RbBaP [P63/mmc, hexagonal]
functional: GAM
lowest optical-branch frequency at the BZ center (negative for an imaginary mode): -27.26 cm-1

Zn3Zr2TiN6 [C2/m, monoclinic]
functional: DFT (PBEsol)
bulk modulus K: 136 GPa